Simulation summary

formula  symmetry  case  theory  remark  result  experiment
hexagonal YCd2(11-20) slab  P6/mmm, no. 191  9.9-Å-thick slab  PET-OMat-S (machine-learned potential)  -  surface formation energy 0.93 J m⁻²  -
orthorhombic MnCoPtNi  Pmm2, no. 25  -  SevenNet-l3i5 (machine-learned potential)  -  lowest optical phonon frequency at Γ (imaginary shown as negative) 108.8 cm⁻¹  -
trigonal PtNi2  P-3m1, no. 164  -  PBE  -  net magnetization 0.57 Bohr magnetons per atom  -
zinc-blende indium bismuthide(110) slab  -  11.8-Å-thick slab  PBEsol  -  surface formation energy 0.34 J m⁻²  -
monoclinic molybdenum diphosphide  C2/m, no. 12  -  SevenNet-l3i5 (machine-learned potential)  -  ΔEf -0.59 eV atom⁻¹  -
rhombohedral In3BiAlSb3  R3m, no. 160  Zn_Al, substituted fraction x = 1/4  LDA  doubtful: it includes the strain energy of another functional's geometry  substitutional energy 0.67 eV  -
hexagonal cadmium selenide(11-20) slab  -  10.8-Å-thick slab  RPBE  -  conduction band minimum below the vacuum level 4.11 eV  CdSe (hexagonal, P63mc): electron affinity 4.95 eV
Al2PSb  R3m  (11-20) surface, 8.2 Å film  rSCAN  doubtful: it includes the strain energy of another functional's geometry  surface formation energy 0.64 J m⁻²  -
monoclinic NbWS2Te2  Cm, no. 8  2D slab, 2-layer slab  r2SCAN+D3(BJ)  doubtful  E_vac − EF 4.91 eV  -
monoclinic BiNbS2Se2  Pm, no. 6  -  PBE+D3(BJ)  -  average spacing between adjacent layers 5.703 Å  -
rhombohedral In2GaAlAs4  R3m, no. 160  v_In⁰ (site 1 of 2), supercell size: 32 atoms  PBEsol  -  computed E_LUMO − E_HOMO 0.000 eV  -
tantalum carbide  -  slab cut parallel to the (001) plane, roughly 11 angstroms thick  PBEsol  -  E_vac − EF 3.70 eV  -
monoclinic Si6GeCSn4  C2, no. 5  -  PET-OMAD-S (machine-learned potential)  -  modulus of rigidity (Hill average) 35.10 GPa; E_VRH 90.88 GPa; max. Γ phonon freq. (computed cell) 587.6 cm⁻¹; ΔH_mix relative to Si3GeSn2 (Imm2) and Si3CSn2 (Imm2) -28.55 meV per atom  -
tetragonal TiCu(110) slab  P4/mmm, no. 123  7.4-Å-thick slab  PBE  doubtful: it includes the strain energy of another functional's geometry  surface formation energy 1.62 J m⁻²  -
orthorhombic TaWGe2Si2(010) slab  Amm2, no. 38  9.3-Å-thick slab  PBE  -  average DOS within approximately ±0.2 eV of the Fermi level 0.567 states/eV per atom  -
trigonal NbTiN2  P3m1, no. 156  C_N (next to 1 Nb and 3 Ti), doped with 12.5% carbon  PBE  -  average DOS within approximately ±0.4 eV of the Fermi level 0.641 states/eV per atom  -